silanol-terminated α-quartz SiO$_{2}$(0001) slab (geminal SiOH: 9.7 nm⁻²), C atom (bonded to 2 H, C and Al; one of 3 alike) of intact adsorbed AlEt3, adsorbed at an areal density of 0.70/nm² by r2SCAN on r2SCAN+rVV10 geometries => Bader charge on C in the ground state -0.59 e, C Bader charge (core-hole state, incl. hole charge) -1.31 e, gain in QTAIM electron population of the adsorbate due to the core hole (exaggerates the charge transfer) 0.07, range (max − min) of C 1s shifts over like atoms in the initial-state approximation 0.44 eV
bare (110)-oriented molybdenum surface, C atom (bonded to H, 2 C and Ru; one of 4 alike) of intact adsorbed (benzene)(1,3-cyclohexadiene)ruthenium, adsorbed at an areal density of 0.89/nm² by r2SCAN on r2SCAN+rVV10 geometries (remark: partly dissociated, with a bond stretched by over 18%) => Bader charge on C in the ground state -0.08 e, C Bader charge (core-hole state, incl. hole charge) -1.12 e, gain in QTAIM electron population of the adsorbate due to the core hole (exaggerates the charge transfer) 0.84, range (max − min) of C 1s shifts over like atoms in the initial-state approximation 0.32 eV
bare TiN(100) surface, C atom (bonded to 3 H and C; one of 3 alike) of intact adsorbed GaEt3, adsorbed at an areal density of 0.86/nm² by r2SCAN on r2SCAN+rVV10 geometries => Bader charge on C in the ground state -0.01 e, range (max − min) of C 1s shifts over like atoms in the initial-state approximation 0.22 eV
bare (0001)-oriented cobalt surface, C atom (in C8H10O2Ru; bonded to 2 H, C and Ru; one of 2 alike) of the adsorbed product of the step Ru(dmbd)(CO)3 → Ru(dmbd)(CO)2* + CO* (dmbd = 2,3-dimethylbutadiene), adsorbed at an areal density of 1.19/nm² by r2SCAN on r2SCAN+rVV10 geometries (remark: the product may have lower forms) => Bader charge on C in the ground state -0.17 e, C Bader charge (core-hole state, incl. hole charge) -1.21 e, gain in QTAIM electron population of the adsorbate due to the core hole (exaggerates the charge transfer) 0.83
Si(100)-p(2×2) (clean, buckled dimers), C atom (bonded to 3 H and Al; one of 2 alike) of intact adsorbed AlMe2Cl, adsorbed at an areal density of 0.85/nm² by r2SCAN on r2SCAN+rVV10 geometries (remark: partly dissociated, with a bond stretched by over 18%; at best metastable, as a reacted form is lower) => Bader charge on C in the ground state -0.69 e, C Bader charge (core-hole state, incl. hole charge) -1.39 e, gain in QTAIM electron population of the adsorbate due to the core hole (exaggerates the charge transfer) 0.19
clean monoclinic HfO$_{2}$(-111) slab, C atom (in C4F5; bonded to 2 C and F) of reacted hexafluorobutadiene (split into C4F5 (on Hf and O) and F (on Hf)), adsorbed at an areal density of 0.76/nm² by r2SCAN on r2SCAN+rVV10 geometries (remark: other products may be lower; less sure, as electrons probably drifted into a level that the hole pulls down) => C Bader charge (core-hole state, incl. hole charge) -0.51 e, gain in QTAIM electron population of the adsorbate due to the core hole (exaggerates the charge transfer) 0.20
bare Ru(0001), C atom (in C2H6Pt; bonded to 3 H and Pt; one of 2 alike) of reacted Pt(MeCp)Me3 (split into C2H6Pt (on Ru), C6H7 (on Ru) and CH3 (on Ru)), coverage 0.99 per nm² by r2SCAN on r2SCAN+rVV10 geometries (remark: other products may be lower) => Bader charge on C in the ground state -0.10 e, C Bader charge (core-hole state, incl. hole charge) -1.07 e, gain in QTAIM electron population of the adsorbate due to the core hole (exaggerates the charge transfer) 0.86, range (max − min) of C 1s shifts over like atoms in the initial-state approximation 0.17 eV
a-Al$_{2}$O$_{3}$ with OH coverage of 7.2 nm⁻², C atom (bonded to O and 2 C; C-O 1.25 Å, C-C 1.39 to 1.54 Å) of intact adsorbed hexafluoroacetylacetone (enol), adsorbed at an areal density of 0.90/nm² by r2SCAN on r2SCAN+rVV10 geometries (remark: one small patch, and a learned potential made the glass; the surface is metastable, as it has a lower form; less sure, as electrons probably drifted into a level that the hole pulls down) => C Bader charge (core-hole state, incl. hole charge) -0.27 e, gain in QTAIM electron population of the adsorbate due to the core hole (exaggerates the charge transfer) 0.32
bare (110)-oriented tungsten surface, C atom (in C2H5; bonded to 3 H and C, and to W of the surface) of reacted ZnEt2 (split into C2H5Zn (on W) and C2H5 (on W)), adsorbed at an areal density of 0.88/nm² by r2SCAN on r2SCAN+rVV10 geometries (remark: other products may be lower) => Bader charge on C in the ground state -0.06 e, C Bader charge (core-hole state, incl. hole charge) -1.12 e, gain in QTAIM electron population of the adsorbate due to the core hole (exaggerates the charge transfer) 0.60
bare (111)-oriented iridium surface, C atom (in CHO; bonded to H and O, and to Ir of the surface) of reacted HCHO (split into CHO (on Ir) and H (on Ir)), adsorbed at an areal density of 0.98/nm² by r2SCAN on r2SCAN+rVV10 geometries (remark: other products may be lower) => Bader charge on C in the ground state 0.73 e, C Bader charge (core-hole state, incl. hole charge) -0.17 e, gain in QTAIM electron population of the adsorbate due to the core hole (exaggerates the charge transfer) 1.08
beta-trisilicon tetranitride, pair made of a substitutional Ti impurity at the Si site and a substitutional C impurity at the N site, charge -1, on the N site with 3 Si at 1.73 to 1.74 Å, atom: C with 2 Si at 1.75 Å and 1 Ti at 1.86 Å, part of the defect by r2SCAN => ground-state Bader charge of C -2.31 e
clean Si-Co-Si trilayer-terminated CoSi$_{2}$(111), C atom (in C6H16NSi; bonded to 3 H and C; one of 4 alike) of reacted SiH3(NiPr2) (split into C6H16NSi (on Co and Si) and H (on Co and Si)), adsorbed at an areal density of 0.91/nm² by r2SCAN on r2SCAN+rVV10 geometries (remark: other products may be lower) => Bader charge on C in the ground state -0.02 e, C Bader charge (core-hole state, incl. hole charge) -1.14 e, gain in QTAIM electron population of the adsorbate due to the core hole (exaggerates the charge transfer) 0.39, range (max − min) of C 1s shifts over like atoms in the initial-state approximation 0.24 eV
amorphous InGaZnO4 with 6.9 OH per nm², C atom (bonded to 3 H and O) of intact adsorbed MeOH, coverage 0.86 per nm² by r2SCAN on r2SCAN+rVV10 geometries (remark: one small patch, and a learned potential made the glass; the surface is metastable, as it has a lower form; at best metastable, as a reacted form is lower) => Bader charge on C in the ground state 0.41 e, C Bader charge (core-hole state, incl. hole charge) -0.60 e, gain in QTAIM electron population of the adsorbate due to the core hole (exaggerates the charge transfer) 0.14
bare MgO(100) surface, C atom (bonded to 3 H and O) of intact adsorbed MeOH, adsorbed at an areal density of 0.71/nm² by r2SCAN on r2SCAN+rVV10 geometries => Bader charge on C in the ground state 0.47 e, C Bader charge (core-hole state, incl. hole charge) -0.56 e, gain in QTAIM electron population of the adsorbate due to the core hole (exaggerates the charge transfer) 0.12
4H-carborundum, pair made of a C self-interstitial and a C-on-Si antisite defect, 4H polytype, charge +2, on the Si site with 4 C at 1.88 to 1.89 Å, atom: C with 3 C at 1.40 to 1.46 Å, part of the defect by r2SCAN => ground-state Bader charge of C -0.08 e